Simulation summary

Calculations on the gas-phase oxidative addition of SiH4 to MoI4 to form MoH(SiH3)I4 with ωB97X-D3(BJ) (remark: a species has a lower, rearranged form) yield a ΔS of reaction at 1 bar and 298 K of -141.3 J/(mol K) and a ΔZPE_rxn of 8.0 kJ mol⁻¹. Calculations on the gas-phase oxidative addition of H2 to IrH(PF3)3 to form IrH3(PF3)3 with ωB97X-D3(BJ) yield a ΔS of reaction at 1 bar and 298 K of -134.6 J/(mol K) and a ΔZPE_rxn of 19.5 kJ mol⁻¹. Calculations on the gas-phase reaction SiCl3(CH2CH2CH3) + HOSiH2OSiH2OH → SiCl2(CH2CH2CH3)(OSiH2OSiH2OH) + HCl (second reactant: a molecular model of a pair of neighbouring silanols; surface modeled: silica) with ωB97X-D3(BJ) yield a ΔS of reaction at 1 bar and 298 K of -45.8 J/(mol K) and a ΔZPE_rxn of -8.0 kJ mol⁻¹. Calculations on the insertion reaction RuCl2(CO)3 + SiH2 → Ru(SiH2Cl)Cl(CO)3 in the gas phase with ωB97X-D3(BJ) yield a ΔS of reaction at 1 bar and 298 K of -157.6 J/(mol K) and a ΔZPE_rxn of 17.2 kJ mol⁻¹. With ωB97X-D3(BJ), we obtain for the insertion reaction Al(CH3)2Cl + SiF2 → Al(SiF2CH3)(CH3)Cl in the gas phase a ΔS of reaction at 1 bar and 298 K of -157.2 J/(mol K) and a ΔZPE_rxn of 9.6 kJ mol⁻¹. With ωB97X-D3(BJ), we obtain for the gas-phase reaction Si(CH3)3(NHSi(CH3)3) + Si(OH)(CH3)(OSiH3)2 → Si(CH3)(OSiH3)2(OSi(CH3)3) + Si(CH3)3(NH2) (second reactant: a molecular model of a silanol beside a methyl; surface modeled: a low-k organosilicate) a ΔS of reaction at 1 bar and 298 K of -11.5 J/(mol K) and a ΔZPE_rxn of 2.4 kJ mol⁻¹. With ωB97X-D3(BJ), we obtain for the gas-phase reaction Al(CH3CH(CH3)O)(CH3)2 + SiF(OH)(OSiH3)2 → Al(OSiF(OSiH3)2)(CH3CH(CH3)O)(CH3) + CH4 (second reactant: a molecular model of a silanol beside a fluoride; surface modeled: silica) (remark: the new group bends back onto the metal, which a surface may not allow) a ΔS of reaction at 1 bar and 298 K of -118.5 J/(mol K) and a ΔZPE_rxn of 8.2 kJ mol⁻¹. With ωB97X-D3(BJ), we obtain for the gas-phase ligand exchange MoO2I2 + SiH2Cl2 → MoH(O)2I + SiHCl2I a ΔS of reaction at 1 bar and 298 K of 16.5 J/(mol K) and a ΔZPE_rxn of -2.8 kJ mol⁻¹.